Computed values

a-InZnO (In:Zn = 1:5), Zn atom (bonded to 4 O; 2.72 Å from the defect) at an O vacancy holding two H (charge 0; as two H on metals; the missing O was bonded to 2 In and 2 Zn; nearest metals Zn at 1.9 Å, In at 2.2 Å, In at 2.5 Å, Zn at 2.7 Å and Zn at 3.6 Å) / r2SCAN meta-GGA (remark: not checked against measurements; a learned potential made the glass; with the core hole its sign may differ) / Zn 1s XPS binding energy shift (initial-state approximation) referenced to the mean of all Zn sites in the defect-free film -0.12 eV / Zn 1s BE shift (initial state only, same atom, defective minus pristine) -0.21 eV
amorphous Ga-Zn oxide (Ga:Zn = 1:2), Zn atom (bonded to 4 O; 3.72 Å from the defect) at interstitial H (charge -1; as H on metal; nearest metals Zn at 1.7 Å, Zn at 1.7 Å, Zn at 2.6 Å, Ga at 2.7 Å and Zn at 2.7 Å) / r2SCAN meta-GGA (remark: not checked against measurements; a learned potential made the glass; usually not the lowest form at this charge; without the cell's charged background, about 0.2 eV higher per unit of positive charge; with the core hole its sign may differ) / Zn 1s XPS binding energy shift (initial-state approximation) referenced to the mean of all Zn sites in the defect-free film -0.11 eV / Zn 1s BE shift (initial state only, same atom, defective minus pristine) -0.18 eV
a-In–Ga–Zn–O with cation ratio In:Ga:Zn = 1:1:4, Zn atom (bonded to 4 O; to 5 O without the defect; 2.56 Å from the defect) at an O vacancy (charge +2; the missing O was bonded to 1 In, 1 Ga and 2 Zn; nearest metals Zn at 2.6 Å, In at 2.6 Å, Ga at 2.7 Å, Zn at 2.8 Å and Ga at 3.2 Å) / r2SCAN meta-GGA (remark: not checked against measurements; a learned potential made the glass; without the cell's charged background, about 0.2 eV higher per unit of positive charge; with the core hole its sign may differ) / Zn 1s XPS binding energy shift (initial-state approximation) referenced to the mean of all Zn sites in the defect-free film 0.52 eV / Zn 1s BE shift (initial state only, same atom, defective minus pristine) 0.36 eV